Calculated properties

When the (Ga<sub>Zn</sub>–Va<sub>In</sub>) defect complex in monoclinic InGaZnO<sub>4</sub> [#10] (Ga and Zn ordered in rows, charge -2, on the In site with 6 O at 2.15 to 2.21 Å, atom: Ga with 5 O at 1.82 to 2.35 Å, part of the defect) is calculated with PBEsol ΔSCF on r2SCAN geometries (remark: such values missed their lab check, which had only other elements), the Ga 2p XPS chemical shift relative to the defect-free host is -0.32 eV.